Within PBEsol, fcc titanium (001) (6.1 Å thick layer) is found to have a mean distance to the nearest neighbour of 2.764 Å, a distance between the film's outermost nuclei of 3.764 Å and a shortest distance between two atoms of 2.764 Å.
Within PBEsol, an antimony substitutional on tin (next to 1 Ge and 3 Si) in Sn2GeSi [R3m] (6.25% Sb-doped) is found to have a density of states within about 0.4 eV of the Fermi level of 0.186 states/eV per atom.
molybdenum diphosphide [C2/m] was studied in LAK (remark: doubtful: it includes the strain energy of another functional's geometry), where its formation energy equals -0.39 eV per atom.
A thin (110)-oriented layer of RuNiAl2 (with a thickness of about 10 Å) was studied in LDA, where its work function equals 5.06 eV.
InSn [I-4m2] was studied in PBE, where its volume equals 28.3 Å³ per atom.
The neutral oxygen vacancy (4-fold site) in InAlO3 [R32] (40-site supercell, all Δμ = 0 relative to the elemental phases) was studied in SevenNet-l3i5 (machine-learned potential), where its formation energy equals 3.63 eV.
Within r²SCAN, MoFe2B4 (001) [Immm] (6.3 Å thick layer) is found to have a net magnetic moment of 0.58 μB per atom.
Within PBEsol, a copper substitutional on zinc in Ni3Zn [Pm-3m] (25% Cu-doped) is found to have a density of states within about 0.4 eV of the Fermi level of 1.257 states/eV per atom, a spin polarisation near the Fermi level of -32.84 %, a net spin moment of the cell of 4.705 μB and a largest spin moment on one atom of 0.400 μB.
CuAl5 (100) [Cmmm] (3.9 Å thick layer) was studied in PBEsol, where its mean distance to the nearest neighbour equals 2.594 Å, its distance between the film's outermost nuclei equals 2.827 Å and its shortest distance between two atoms equals 2.553 Å.
hexagonal close-packed yttrium (10-10) (15.6 Å thick layer) was studied in LDA, where its work function equals 3.45 eV. Measurements on Y (hcp, P63/mmc) find a work function of 3.1 eV (polycrystal).
A nanosheet of monoclinic germanium monophosphide [C2/m] (1-layer) was studied in r2SCAN+D3(BJ), where its ionization potential equals 5.91 eV.
Within r²SCAN, cubic disilver oxide (111) [Pn-3m] (8.1 Å thick layer) is found to have a mean distance to the nearest neighbour of 2.063 Å, a distance between the film's outermost nuclei of 6.762 Å and a shortest distance between two atoms of 2.032 Å.